When trigonal SrCaPd2Zn2 (space group P-3m1, trigonal) is calculated with r2SCAN meta-GGA, the CIE L* is 83, the CIE a* is -6, the CIELAB b* is 7 and the C*_ab is 9.

We ran r2SCAN meta-GGA on hexagonal CaMg5 (space group P6/mmm, hexagonal) and found that its CIE L* is 91, its CIE a* is 0.00, its CIELAB b* is 0.00 and its C*_ab is 1.

When La3Zn8Ga3 (space group C2/m) is calculated with r2SCAN meta-GGA, the CIE L* is 84, the CIE a* is 0.00, the CIELAB b* is 2 and the C*_ab is 2.

We ran r2SCAN+rVV10 on La2N (space group P-3m1) and found that its CIE L* is 71, its CIE a* is 1, its CIELAB b* is 33 and its C*_ab is 33.